Calculated properties

Formula & Space group & Theory & Result \\
\hline
Pt$_{4}$Ba$_{2}$Sb$_{3}$As & #115 & r2SCAN & absolute value of the nuclear quadrupole coupling constant of arsenic 82.7 MHz; highest ν$_{NQR}$(As) 41.4 MHz \\
HfTi3Zn2 & P4/mmm & r2SCAN & absolute value of the nuclear quadrupole coupling constant of zinc 6.73 MHz; highest ν$_{NQR}$(Zn) 2.02 MHz \\
sodium gadolinium selenide NaGdSe$_{2}$ & #166 & r2SCAN+rVV10 & absolute value of the nuclear quadrupole coupling constant of gadolinium 59.8 MHz; highest ν$_{NQR}$(Gd) 29.9 MHz; electric field gradient V$_{zz}$ at Se 0.013 ×10²¹ V/m²; η$_{Q}$(Se) 0.30 \\
barium lanthanum indium sulfide Ba$_{2}$LaInS$_{5}$ & #36 & r2SCAN+rVV10 & absolute value of the nuclear quadrupole coupling constant of indium 214 MHz; highest ν$_{NQR}$(In) 34.1 MHz \\
intermetallic CuGa$_{2}$Al$_{6}$ & #71 & r2SCAN & absolute value of the nuclear quadrupole coupling constant of gallium 0.991 MHz; highest ν$_{NQR}$(Ga) 0.570 MHz \\
AgLiKPS$_{4}$ & #82 & r2SCAN & absolute value of the nuclear quadrupole coupling constant of lithium 0.114 MHz; highest ν$_{NQR}$(Li) 0.057 MHz; electric field gradient V$_{zz}$ at Ag 9.07 ×10²¹ V/m²; η$_{Q}$(Ag) 0.00; electric field gradient V$_{zz}$ at P 0.27 ×10²¹ V/m²; η$_{Q}$(P) 0.00 \\
Cs2BeCrS4 & Fddd & r2SCAN+rVV10 & absolute value of the nuclear quadrupole coupling constant of beryllium 0.058 MHz; highest ν$_{NQR}$(Be) 0.030 MHz; electric field gradient V$_{zz}$ at Cr -1.98 ×10²¹ V/m²; η$_{Q}$(Cr) 0.01; absolute value of the nuclear quadrupole coupling constant of chromium 7.17 MHz; highest ν$_{NQR}$(Cr) 3.58 MHz \\
RbCuMgF6 & Imma & r2SCAN & absolute value of the nuclear quadrupole coupling constant of copper 23.6 MHz; highest ν$_{NQR}$(Cu) 11.8 MHz; electric field gradient V$_{zz}$ at Mg -1.49 ×10²¹ V/m²; η$_{Q}$(Mg) 0.30; absolute value of the nuclear quadrupole coupling constant of magnesium 7.19 MHz; highest ν$_{NQR}$(Mg) 2.12 MHz \\
ZrSrSiO$_{5}$ & #15 & r2SCAN & absolute value of the nuclear quadrupole coupling constant of zirconium 77.8 MHz; highest ν$_{NQR}$(Zr) 22.9 MHz; electric field gradient V$_{zz}$ at Si -0.72 ×10²¹ V/m²; η$_{Q}$(Si) 0.75 \\
CsNaHgF6 & P312 & r2SCAN & absolute value of the nuclear quadrupole coupling constant of sodium 1.41 MHz; highest ν$_{NQR}$(Na) 0.705 MHz; electric field gradient V$_{zz}$ at F 20.4 ×10²¹ V/m²; η$_{Q}$(F) 0.06 \\
yttrium bismuth gallium sulfide Y$_{2}$BiGaS$_{6}$ & #11 & r2SCAN+rVV10 & absolute value of the nuclear quadrupole coupling constant of gallium 16.1 MHz; highest ν$_{NQR}$(Ga) 8.80 MHz \\
BiLaCaBaO$_{6}$ & #134 & r2SCAN & absolute value of the nuclear quadrupole coupling constant of calcium 0.947 MHz; highest ν$_{NQR}$(Ca) 0.198 MHz; electric field gradient V$_{zz}$ at Bi -8.11 ×10²¹ V/m²; η$_{Q}$(Bi) 0.06; absolute value of the nuclear quadrupole coupling constant of bismuth 82.8 MHz; highest ν$_{NQR}$(Bi) 13.8 MHz \\
hafnium zinc nitride Hf$_{3}$ZnN & #12 & r2SCAN & absolute value of the nuclear quadrupole coupling constant of nitrogen 0.386 MHz; highest ν$_{NQR}$(N) 0.382 MHz \\
Ti2CrPd9 & P4/mmm & r2SCAN & absolute value of the nuclear quadrupole coupling constant of chromium 4.40 MHz; highest ν$_{NQR}$(Cr) 2.20 MHz \\
CsBaTaS4 & P21/m & r2SCAN+rVV10 & absolute value of the nuclear quadrupole coupling constant of barium 36.8 MHz; highest ν$_{NQR}$(Ba) 20.4 MHz; electric field gradient V$_{zz}$ at Ta -9.64 ×10²¹ V/m²; η$_{Q}$(Ta) 0.01; absolute value of the nuclear quadrupole coupling constant of tantalum 739 MHz; highest ν$_{NQR}$(Ta) 158 MHz \\
manganese chromium vanadium oxide MnCr$_{2}$VO$_{6}$ & #1 & r2SCAN+U & absolute value of the nuclear quadrupole coupling constant of vanadium 9.00 MHz; highest ν$_{NQR}$(V) 1.93 MHz \\
lithium beryllium zirconium fluoride Li$_{6}$BeZrF$_{12}$ & #141 & r2SCAN & absolute value of the nuclear quadrupole coupling constant of zirconium 7.47 MHz; highest ν$_{NQR}$(Zr) 2.24 MHz \\
intermetallic Y$_{3}$PdCu$_{2}$Al$_{3}$ & #189 & r2SCAN & absolute value of the nuclear quadrupole coupling constant of aluminum 3.59 MHz; highest ν$_{NQR}$(Al) 1.07 MHz \\
intermetallic Sr$_{2}$ZnGa$_{7}$ & #115 & r2SCAN & absolute value of the nuclear quadrupole coupling constant of zinc 13.0 MHz; highest ν$_{NQR}$(Zn) 3.90 MHz \\
rubidium magnesium uranium chloride RbMgUCl$_{6}$ & #163 & r2SCAN+U & absolute value of the nuclear quadrupole coupling constant of magnesium 0.639 MHz; highest ν$_{NQR}$(Mg) 0.192 MHz; electric field gradient V$_{zz}$ at Cl -4.18 ×10²¹ V/m²; η$_{Q}$(Cl) 0.60; absolute value of the nuclear quadrupole coupling constant of chlorine 8.26 MHz; highest ν$_{NQR}$(Cl) 4.37 MHz \\
Na2[B(OH)4]Cl & P4/nmm & r2SCAN & absolute value of the nuclear quadrupole coupling constant of chlorine 2.25 MHz; highest ν$_{NQR}$(Cl) 1.12 MHz \\
intermetallic LaCuAl & #14 & r2SCAN & absolute value of the nuclear quadrupole coupling constant of copper 34.0 MHz; highest ν$_{NQR}$(Cu) 17.0 MHz; electric field gradient V$_{zz}$ at Al -1.44 ×10²¹ V/m²; η$_{Q}$(Al) 0.86; absolute value of the nuclear quadrupole coupling constant of aluminum 5.11 MHz; highest ν$_{NQR}$(Al) 1.38 MHz \\
cesium calcium bromide Cs$_{2}$CaBr$_{4}$ & #139 & r2SCAN+rVV10 & absolute value of the nuclear quadrupole coupling constant of calcium 0.394 MHz; highest ν$_{NQR}$(Ca) 0.085 MHz \\
AcSiBO$_{5}$ & #152 & r2SCAN & absolute value of the nuclear quadrupole coupling constant of boron 0.447 MHz; highest ν$_{NQR}$(B) 0.240 MHz \\
Ti$_{3}$CPN & #164 & r2SCAN & absolute value of the nuclear quadrupole coupling constant of nitrogen 0.043 MHz; highest ν$_{NQR}$(N) 0.032 MHz \\
Mg14NiCoO16 & P4/mmm & r2SCAN+U & absolute value of the nuclear quadrupole coupling constant of cobalt 109 MHz; highest ν$_{NQR}$(Co) 23.4 MHz \\
intermetallic Sr$_{2}$MgPd$_{4}$Al$_{3}$ & #115 & r2SCAN & absolute value of the nuclear quadrupole coupling constant of magnesium 5.46 MHz; highest ν$_{NQR}$(Mg) 1.64 MHz \\
intermetallic La$_{3}$Ni$_{2}$PtSn$_{3}$ & #189 & r2SCAN & absolute value of the nuclear quadrupole coupling constant of nickel 31.6 MHz; highest ν$_{NQR}$(Ni) 15.8 MHz; electric field gradient V$_{zz}$ at Sn 9.35 ×10²¹ V/m²; η$_{Q}$(Sn) 0.54 \\
Cu$_{4}$Y$_{3}$P$_{4}$O$_{2}$ & #139 & r2SCAN & absolute value of the nuclear quadrupole coupling constant of oxygen 0.754 MHz; highest ν$_{NQR}$(O) 0.226 MHz \\
scandium tantalum cobalt boride Sc$_{2}$TaCo$_{5}$B$_{2}$ & #127 & r2SCAN & absolute value of the nuclear quadrupole coupling constant of tantalum 1190 MHz; highest ν$_{NQR}$(Ta) 255 MHz; electric field gradient V$_{zz}$ at B -0.17 ×10²¹ V/m²; η$_{Q}$(B) 0.37; absolute value of the nuclear quadrupole coupling constant of boron 0.166 MHz; highest ν$_{NQR}$(B) 0.085 MHz \\
Ni2AlSi & P4/mmm & r2SCAN & absolute value of the nuclear quadrupole coupling constant of aluminum 0.950 MHz; highest ν$_{NQR}$(Al) 0.285 MHz; electric field gradient V$_{zz}$ at Si -0.32 ×10²¹ V/m²; η$_{Q}$(Si) 0.00 \\
calcium copper magnesium oxide CaCuMg$_{30}$O$_{32}$ & #123 & r2SCAN+U & absolute value of the nuclear quadrupole coupling constant of copper 118 MHz; highest ν$_{NQR}$(Cu) 59.1 MHz \\